First-principles data

the gas-phase dissociative electron attachment e⁻ + Ta(OH)4 → Ta(OH)3⁻ + OH | ωB97M-V//ωB97X-D3(BJ) (remark: not checked against measurements) | E_th (thermochemical, 0 K): 4.48 eV
gamma-titanium aluminide, r2SCAN structure | hybrid DFT (HSE06) | specific Sharvin conductance, (001) plane: 0.654 ×10¹⁵ S/m² | specific Sharvin conductance, (100) plane: 0.781 ×10¹⁵ S/m² | specific Sharvin conductance, (110) plane: 0.821 ×10¹⁵ S/m² | specific Sharvin conductance, (101) plane: 0.779 ×10¹⁵ S/m² | specific Sharvin conductance, (111) plane: 0.820 ×10¹⁵ S/m²
gaseous Co(O2CH)2⁻, triplet, rearranged, anion of: bis(formato)cobalt | ωB97X-D3(BJ) | shortest Co–O interatomic distance: 1.913 Å
InGaZnO4 (P2/m), W on In's site next to a vacancy of Ga, Ga and Zn ordered in rows, charge +2, spin 1, on the In site with 6 O at a mean 2.19 Å, about C1 symmetry, nucleus: In with 6 O at 2.11 to 2.29 Å, 4.99 Å from the atom with the most spin | hybrid DFT (HSE06) (remark: the isotropic part lacks core polarization) | isotropic part of the ¹¹⁵In hyperfine interaction: -5.28 MHz | axial component of the ¹¹⁵In hyperfine tensor, (A∥ − a_iso)/2: 0.11 MHz
β-gallium(III) oxide (C2/m), Br on the O site (Br_{O}), on the 4i site with 3 Ga neighbours at a mean 1.91 Å | r²SCAN with HSE06 band edges (remark: a further charge may be stable; this method missed its lab check) | lowest value of q among the stable charge states: 0.00 e
gaseous CF3CFCl | ωB97M-V//ωB97X-D3(BJ) (remark: not checked against measurements) | adiabatic electron affinity (EA_a): 2.10 eV
CH2CC* → CHCC* + H* on Ir(211) | optB88-vdW//rev-vdW-DF2 (remark: the same calculation in rev-vdW-DF2 missed its lab check) | reaction barrier measured from the adsorbed reactant: 1.24 eV
ferroelectric o-phase (Pca21) Hf0.5Zr0.5O2 (001) layer between two grounded O-terminated IrO2 (100) contacts, 8 cation planes thick, ordered alloy, rutile IrO2 strained to fit the film, abrupt single-domain model, polarization counted from cubic fluorite, polarized from bottom to top, with one O vacancy in the outermost layer at the top interface, one per 79 Å², neutral cell | spin-polarized r²SCAN+rVV10 on geometries relaxed without spin (remark: not checked against measurements; the film became distorted at an interface) | energy of vacancy formation (uncorrected, O2 reservoir at 0 K): 3.19 eV